DFT results

1. MnSe4SiTl2 (I-42m, #121), (100) slab, 11.9 Å film: HISS (remark: not the ground state) CBM depth below vacuum 5.06 eV
2. AuPSr (P213, #198), (001) slab, 9.8 Å film: r2SCAN+SOC CBM depth below vacuum 3.49 eV
3. Pb4SSnTe4 (Cm, #8), (010) slab, 4.6 Å film: hybrid DFT (HSE06) CBM depth below vacuum 3.36 eV
4. cesium dibromoiodate(I) (R-3m, #166), (11-20) slab, 9.6 Å film: WC CBM depth below vacuum 4.06 eV